Relaxed structures from a DFT study of the reaction O-H* + AlMe2(OiPr) → O-AlMe(OiPr)* + CH4 (first ligand exchange) on hydroxylated anatase TiO2(001), with 4.7 terminal OH per nm²

They can include metastable forms and reference structures, such as a clean host or a free molecule. Learned potentials proposed many of the starting structures, and made any amorphous part.

A slab (AlC4H21O79Ti36), relaxed in r2SCAN+rVV10 with the first 63 atoms held:
141
Lattice="11.3252 0 0 0 11.3252 0 0 0 27.5" pbc="T T F"
H 8.209 0.358 6
H 1.219 0.565 6.51
H 5.074 3.08 6.616
O 7.602 0.597 6.709
H 11.316 2.146 6.725
O 0.296 0.587 6.818
O 3.492 0.589 6.821
H 3.692 1.567 6.768
H 7.426 2.144 6.76
O 11.254 3.138 6.788
O 4.137 3.077 6.883
O 7.269 3.125 6.881
O 0.017 5.879 7.621
O 3.733 5.895 7.627
O 7.56 5.909 7.598
O 11.28 9.149 7.622
O 3.805 9.166 7.598
O 7.571 9.197 7.658
Ti 11.31 4.165 8.206
Ti 3.755 10.856 8.22
Ti 7.536 10.867 8.233
Ti 3.772 4.221 8.28
Ti 7.527 4.213 8.252
Ti 11.322 10.812 8.269
Ti -0.001 7.499 8.414
Ti 3.772 7.538 8.405
Ti 7.549 7.511 8.417
O 5.666 11.151 8.643
O 1.909 3.917 8.657
O 9.411 4.004 8.693
O 9.453 11.131 8.65
O 5.644 4.198 8.778
O 5.663 7.532 8.775
O 9.434 7.519 8.785
O 1.884 7.566 8.78
O 1.871 10.9 8.752
O 3.765 3.738 10.233
O 7.541 3.722 10.218
O 11.323 3.737 10.187
O 7.551 11.246 10.197
O 11.315 11.25 10.237
O 3.781 11.277 10.204
O 3.774 7.502 10.328
O 7.546 7.479 10.333
O 11.324 7.494 10.337
Ti 1.874 3.714 10.639
Ti 9.431 3.734 10.633
Ti 5.655 11.305 10.639
Ti 9.438 11.298 10.65
Ti 5.659 3.75 10.664
Ti 1.887 7.501 10.727
Ti 5.658 7.518 10.728
Ti 9.437 7.509 10.728
Ti 1.89 11.271 10.658
O 1.876 1.839 11.058
O 5.665 1.846 11.059
O 9.434 1.844 11.06
O 1.883 5.615 11.093
O 5.657 5.631 11.125
O 9.435 5.617 11.103
O 1.894 9.389 11.119
O 5.66 9.404 11.093
O 9.427 9.398 11.096
O 5.637 11.282 12.598
O 9.432 11.297 12.637
O 1.873 3.722 12.672
O 5.668 3.719 12.694
O 9.426 3.722 12.681
O 1.882 7.515 12.668
O 5.663 7.513 12.702
O 9.446 7.509 12.684
O 1.877 11.298 12.657
Ti 1.877 9.415 13.043
Ti 5.655 9.407 13.031
Ti 9.438 9.415 13.031
Ti 5.631 1.827 13.063
Ti 1.858 1.863 13.106
Ti 9.421 1.867 13.096
Ti 1.888 5.615 13.097
Ti 5.688 5.588 13.132
Ti 9.45 5.605 13.129
O 3.768 9.404 13.436
O 7.545 9.391 13.419
O 11.322 9.409 13.436
O 3.747 1.841 13.522
O 7.531 1.79 13.503
O 0.015 5.589 13.545
O 3.793 5.609 13.538
O 11.295 1.825 13.555
O 7.558 5.599 13.574
O 5.647 1.384 14.947
O 1.913 6.085 14.98
O 1.882 9.44 14.995
O 9.431 9.428 14.975
O 5.661 9.491 14.978
O 1.879 1.718 15.099
O 9.359 1.712 15.099
O 5.654 5.775 15.133
O 9.478 5.927 15.057
Ti 7.546 9.384 15.338
Ti 7.507 1.364 15.448
Ti 3.77 9.435 15.354
Ti 11.318 9.452 15.366
Ti 3.763 1.415 15.489
Ti 11.302 1.478 15.542
Ti 0.036 6.143 15.516
Ti 3.787 6.106 15.477
Ti 7.589 6.04 15.574
O 3.829 7.787 16.118
O 7.521 7.775 16.135
O 7.596 11.058 16.121
O 11.285 11.106 16.148
O 11.318 7.834 16.171
O 3.725 11.073 16.159
O 4.18 2.529 16.844
O 6.915 2.445 16.929
O 11.172 2.594 16.911
H 3.882 3.485 16.931
H 0.179 4.084 16.926
O 3.408 4.968 16.885
O 0.311 5.084 16.909
H 5.917 2.479 16.95
O 7.762 5.015 16.959
H 2.468 4.986 17.145
H 10.279 2.743 17.551
Al 7.671 3.663 18.067
O 9.269 2.954 18.373
H 10.453 0.533 18.668
H 8.702 0.414 18.909
H 5.599 4.408 19.325
C 9.635 0.771 19.352
H 0.372 2.618 19.516
C 9.572 2.264 19.613
C 6.533 3.919 19.619
H 6.259 2.981 20.11
C 10.859 2.823 20.186
H 9.801 0.229 20.284
H 8.749 2.477 20.304
H 10.781 3.902 20.323
H 6.995 4.557 20.378
H 11.073 2.363 21.152

A slab (AlC4H21O79Ti36), relaxed in r2SCAN+rVV10 with the first 63 atoms held:
141
Lattice="11.3252 0 0 0 11.3252 0 0 0 27.5" pbc="T T F"
H 8.209 0.358 6
H 1.219 0.565 6.51
H 5.074 3.08 6.616
O 7.602 0.597 6.709
H 11.316 2.146 6.725
O 0.296 0.587 6.818
O 3.492 0.589 6.821
H 3.692 1.567 6.768
H 7.426 2.144 6.76
O 11.254 3.138 6.787
O 4.137 3.077 6.883
O 7.269 3.125 6.881
O 0.017 5.879 7.621
O 3.733 5.895 7.627
O 7.56 5.909 7.598
O 11.28 9.149 7.622
O 3.805 9.166 7.598
O 7.571 9.197 7.658
Ti 11.31 4.165 8.206
Ti 3.755 10.856 8.22
Ti 7.536 10.867 8.233
Ti 3.772 4.221 8.28
Ti 7.527 4.213 8.252
Ti 11.322 10.812 8.269
Ti -0.001 7.499 8.414
Ti 3.772 7.538 8.405
Ti 7.549 7.511 8.417
O 5.666 11.151 8.643
O 1.909 3.917 8.657
O 9.411 4.004 8.693
O 9.453 11.131 8.65
O 5.644 4.198 8.778
O 5.663 7.532 8.775
O 9.434 7.519 8.785
O 1.884 7.566 8.78
O 1.871 10.9 8.752
O 3.765 3.738 10.233
O 7.541 3.722 10.218
O 11.323 3.737 10.187
O 7.551 11.246 10.197
O 11.315 11.25 10.237
O 3.781 11.277 10.204
O 3.774 7.502 10.328
O 7.546 7.479 10.333
O 11.324 7.494 10.337
Ti 1.874 3.714 10.639
Ti 9.431 3.734 10.633
Ti 5.655 11.305 10.639
Ti 9.438 11.298 10.65
Ti 5.659 3.75 10.664
Ti 1.887 7.501 10.727
Ti 5.658 7.518 10.728
Ti 9.437 7.509 10.728
Ti 1.89 11.271 10.658
O 1.876 1.839 11.058
O 5.665 1.846 11.059
O 9.434 1.844 11.06
O 1.883 5.615 11.093
O 5.657 5.631 11.125
O 9.435 5.617 11.103
O 1.894 9.389 11.119
O 5.66 9.404 11.093
O 9.427 9.398 11.096
O 5.637 11.281 12.598
O 9.427 11.297 12.637
O 1.872 3.721 12.672
O 5.666 3.719 12.694
O 9.428 3.722 12.681
O 1.881 7.515 12.668
O 5.664 7.512 12.703
O 9.447 7.51 12.684
O 1.877 11.298 12.656
Ti 1.877 9.415 13.043
Ti 5.655 9.406 13.031
Ti 9.437 9.415 13.031
Ti 5.629 1.827 13.062
Ti 1.856 1.863 13.105
Ti 9.416 1.867 13.096
Ti 1.889 5.615 13.097
Ti 5.69 5.588 13.133
Ti 9.453 5.606 13.128
O 3.768 9.404 13.437
O 7.544 9.387 13.42
O 11.321 9.412 13.436
O 3.744 1.841 13.522
O 7.527 1.792 13.504
O 0.017 5.588 13.544
O 3.794 5.609 13.538
O 11.292 1.823 13.556
O 7.56 5.598 13.575
O 5.643 1.381 14.945
O 1.915 6.089 14.978
O 1.881 9.446 14.995
O 9.43 9.429 14.975
O 5.661 9.491 14.979
O 1.875 1.719 15.1
O 9.356 1.714 15.099
O 5.656 5.775 15.135
O 9.483 5.936 15.054
Ti 7.545 9.379 15.339
Ti 3.77 9.436 15.354
Ti 11.317 9.459 15.366
Ti 3.76 1.413 15.488
Ti 7.502 1.365 15.451
Ti 11.299 1.483 15.54
Ti 3.789 6.106 15.477
Ti 0.039 6.152 15.515
Ti 7.594 6.035 15.573
O 3.829 7.787 16.118
O 7.522 7.771 16.137
O 7.596 11.056 16.12
O 11.279 11.113 16.15
O 11.321 7.843 16.171
O 3.724 11.073 16.16
O 4.173 2.529 16.842
O 6.9 2.437 16.931
H 5.903 2.475 16.95
O 11.165 2.618 16.898
H 3.876 3.486 16.93
H 0.183 4.101 16.928
O 3.405 4.97 16.885
O 7.785 4.995 16.943
O 0.315 5.101 16.913
H 2.465 4.992 17.146
H 10.27 2.766 17.504
Al 7.658 3.655 18.069
O 9.248 2.923 18.363
H 8.732 0.307 18.534
H 5.488 4.366 19.155
H 10.625 1.725 19.255
C 8.695 0.835 19.488
C 9.601 2.053 19.466
C 6.446 4.008 19.547
H 7.659 1.121 19.687
H 6.229 3.139 20.173
H 6.824 4.797 20.205
H 9.009 0.145 20.274
H 10.232 3.711 20.689
C 9.597 2.828 20.769
H 8.587 3.145 21.033
H 9.978 2.201 21.577

A slab (AlC4H21O79Ti36), relaxed in r2SCAN+rVV10 with the first 63 atoms held:
141
Lattice="11.3252 0 0 0 11.3252 0 0 0 27.5" pbc="T T F"
H 8.209 0.358 6
H 1.219 0.565 6.51
H 5.074 3.08 6.616
O 7.602 0.597 6.709
H 11.316 2.146 6.725
O 0.296 0.587 6.818
O 3.492 0.589 6.821
H 3.692 1.567 6.768
H 7.426 2.144 6.76
O 11.254 3.138 6.788
O 4.137 3.077 6.883
O 7.269 3.125 6.881
O 0.017 5.879 7.621
O 3.733 5.895 7.627
O 7.56 5.909 7.598
O 11.28 9.149 7.622
O 3.805 9.166 7.598
O 7.571 9.197 7.658
Ti 11.31 4.165 8.206
Ti 3.755 10.856 8.22
Ti 7.536 10.867 8.233
Ti 3.772 4.221 8.28
Ti 7.527 4.213 8.252
Ti 11.322 10.812 8.269
Ti -0.001 7.499 8.414
Ti 3.772 7.538 8.405
Ti 7.549 7.511 8.417
O 9.453 11.131 8.65
O 5.666 11.151 8.643
O 1.91 3.917 8.657
O 9.411 4.004 8.693
O 5.644 4.198 8.778
O 5.663 7.532 8.775
O 9.434 7.519 8.785
O 1.884 7.566 8.78
O 1.871 10.9 8.752
O 3.765 3.738 10.233
O 7.541 3.722 10.218
O 11.323 3.737 10.187
O 7.551 11.246 10.197
O 11.315 11.25 10.237
O 3.781 11.277 10.204
O 3.774 7.502 10.328
O 7.546 7.479 10.333
O 11.324 7.494 10.337
Ti 1.874 3.714 10.639
Ti 9.431 3.734 10.633
Ti 5.655 11.305 10.639
Ti 9.438 11.298 10.65
Ti 5.659 3.75 10.664
Ti 1.887 7.501 10.727
Ti 5.658 7.518 10.728
Ti 9.437 7.51 10.728
Ti 1.89 11.271 10.658
O 1.876 1.839 11.058
O 5.665 1.846 11.06
O 9.434 1.844 11.06
O 1.883 5.615 11.093
O 5.657 5.632 11.125
O 9.435 5.617 11.103
O 1.894 9.389 11.119
O 5.66 9.404 11.093
O 9.427 9.398 11.096
O 1.909 11.288 12.643
O 5.648 11.283 12.603
O 9.441 11.304 12.642
O 1.865 3.722 12.671
O 5.661 3.728 12.693
O 9.444 3.733 12.682
O 1.892 7.497 12.698
O 5.648 7.513 12.698
O 9.412 7.526 12.662
Ti 1.899 9.403 13.043
Ti 5.649 9.409 13.036
Ti 9.43 9.423 13.028
Ti 1.904 1.835 13.11
Ti 5.662 1.828 13.08
Ti 9.462 1.869 13.11
Ti 1.88 5.581 13.111
Ti 5.631 5.59 13.132
Ti 9.405 5.615 13.08
O 3.775 9.406 13.447
O 7.543 9.432 13.43
O 11.324 9.437 13.418
O 7.568 1.833 13.516
O 3.79 1.862 13.527
O 7.526 5.614 13.545
O 11.306 5.663 13.512
O 0.008 1.843 13.552
O 3.745 5.602 13.579
O 5.688 1.367 14.96
O 1.926 1.539 15.038
O 9.426 6.059 14.971
O 1.882 9.42 14.988
O 5.661 9.402 14.99
O 9.437 9.366 14.975
O 9.431 1.713 15.105
O 1.798 5.759 15.122
O 5.665 5.788 15.121
Ti 7.546 9.397 15.349
Ti 11.323 9.446 15.333
Ti 11.284 6.126 15.447
Ti 3.773 9.364 15.385
Ti 3.813 1.339 15.505
Ti 0.039 1.447 15.546
Ti 7.56 1.382 15.46
Ti 7.538 6.078 15.507
Ti 3.752 6.002 15.581
O 0.04 7.768 16.1
O 7.519 7.758 16.147
O 7.611 11.04 16.132
O 11.291 11.058 16.141
O 3.734 7.731 16.177
O 3.773 10.988 16.194
O 7.167 2.553 16.837
O 4.082 2.442 16.862
O 0.219 2.508 16.917
H 3.943 3.45 16.888
O 3.637 4.914 16.918
O 7.952 5.001 16.902
H 7.663 4.043 16.952
H 9.706 5.082 17.015
O 10.705 5.099 16.997
H 6.222 2.549 17.078
H 2.554 4.668 17.706
Al 0.1 3.813 18.052
O 1.744 4.496 18.402
H 2.636 7.059 18.502
H 0.893 6.998 18.819
C 1.878 6.778 19.235
H 9.426 3.052 19.396
H 4.147 5.205 19.454
C 2.002 5.313 19.599
C 10.373 3.536 19.656
H 2.019 7.393 20.125
H 10.118 4.464 20.175
C 3.356 4.936 20.156
H 1.216 5.03 20.303
H 10.869 2.883 20.379
H 3.41 3.865 20.352
H 3.528 5.47 21.092

A slab (AlC4H21O79Ti36), relaxed in r2SCAN+rVV10 with the first 63 atoms held:
141
Lattice="11.3252 0 0 0 11.3252 0 0 0 27.5" pbc="T T F"
H 8.209 0.358 6
H 1.219 0.565 6.51
H 5.074 3.08 6.616
O 7.602 0.597 6.709
H 11.316 2.146 6.725
O 0.296 0.587 6.818
O 3.492 0.589 6.821
H 3.692 1.567 6.768
H 7.426 2.144 6.76
O 11.254 3.138 6.788
O 4.137 3.077 6.883
O 7.269 3.125 6.881
O 0.017 5.879 7.621
O 3.733 5.895 7.627
O 7.56 5.909 7.598
O 11.28 9.149 7.622
O 3.805 9.166 7.598
O 7.571 9.197 7.658
Ti 11.31 4.165 8.206
Ti 3.755 10.856 8.22
Ti 7.536 10.867 8.233
Ti 3.772 4.221 8.28
Ti 7.527 4.213 8.252
Ti 11.322 10.812 8.269
Ti -0.001 7.499 8.414
Ti 3.772 7.538 8.405
Ti 7.549 7.511 8.417
O 9.453 11.131 8.65
O 5.666 11.151 8.643
O 1.91 3.917 8.657
O 9.411 4.004 8.693
O 5.644 4.198 8.778
O 5.663 7.532 8.775
O 9.434 7.519 8.785
O 1.884 7.566 8.78
O 1.871 10.9 8.752
O 3.765 3.738 10.233
O 7.541 3.722 10.218
O 11.323 3.737 10.187
O 7.551 11.246 10.197
O 11.315 11.25 10.237
O 3.781 11.277 10.204
O 3.774 7.502 10.328
O 7.546 7.479 10.333
O 11.324 7.494 10.337
Ti 1.874 3.714 10.639
Ti 9.431 3.734 10.633
Ti 5.655 11.305 10.639
Ti 9.438 11.298 10.65
Ti 5.659 3.75 10.664
Ti 1.887 7.501 10.727
Ti 5.658 7.518 10.728
Ti 9.437 7.51 10.728
Ti 1.89 11.271 10.658
O 1.876 1.839 11.058
O 5.665 1.846 11.06
O 9.434 1.844 11.06
O 1.883 5.615 11.093
O 5.657 5.632 11.125
O 9.435 5.617 11.103
O 1.894 9.389 11.119
O 5.66 9.404 11.093
O 9.427 9.398 11.096
O 1.901 11.29 12.645
O 5.651 11.299 12.628
O 9.409 11.281 12.613
O 1.856 3.716 12.667
O 5.66 3.733 12.695
O 9.453 3.718 12.715
O 1.903 7.498 12.697
O 5.663 7.534 12.665
O 9.418 7.507 12.694
Ti 1.895 9.402 13.033
Ti 5.657 9.425 13.025
Ti 9.424 9.405 13.025
Ti 1.862 1.844 13.097
Ti 9.423 1.825 13.084
Ti 5.635 1.862 13.094
Ti 1.856 5.586 13.121
Ti 5.659 5.627 13.108
Ti 9.472 5.606 13.138
O 3.778 9.409 13.427
O 7.54 9.397 13.428
O 11.318 9.392 13.391
O 3.758 1.827 13.54
O 7.538 1.807 13.512
O 11.311 1.762 13.522
O 0.006 5.645 13.55
O 3.771 5.612 13.54
O 7.558 5.607 13.569
O 9.405 1.516 15.033
O 5.65 6.126 14.985
O 5.659 9.442 14.987
O 1.884 9.483 14.972
O 9.43 9.484 14.97
O 1.855 1.723 15.073
O 5.667 1.663 15.052
O 1.919 5.769 15.114
O 9.436 5.813 15.135
H 9.954 3.72 15.214
Ti 7.543 9.417 15.348
Ti 11.32 9.432 15.292
Ti 3.772 9.46 15.346
Ti 7.531 1.381 15.474
Ti 0.013 1.524 15.528
Ti 3.769 1.471 15.53
Ti 3.784 6.135 15.483
Ti 7.541 6.119 15.501
O 10.777 3.582 15.694
Ti 0.058 6.008 15.675
O 0.013 7.787 16.03
O 0.005 11.135 16.016
O 3.712 7.815 16.122
O 3.764 11.097 16.141
O 7.597 7.812 16.156
O 7.525 11.068 16.161
O 3.77 2.522 16.939
O 7.609 2.538 16.918
H 7.33 4.064 16.943
O 4.181 5.048 16.916
O 7.206 5.055 16.894
H 3.863 3.517 16.996
H 5.13 5.074 17.145
O 0.233 5.357 17.306
O 0.167 2.117 17.478
Al 10.796 3.795 17.518
H 8.118 2.338 17.712
H 1.688 11.2 17.893
H 10.457 10.973 18.187
H 2.503 1.311 18.527
C 1.677 0.621 18.687
C 0.354 1.349 18.713
H 8.764 4.694 18.782
C 10.501 0.424 18.949
H 9.556 0.968 18.946
C 9.527 3.943 18.991
H 9.028 3.047 19.369
H 0.375 2.102 19.511
H 1.824 0.11 19.641
H 10.108 4.332 19.836
H 10.607 11.272 19.925
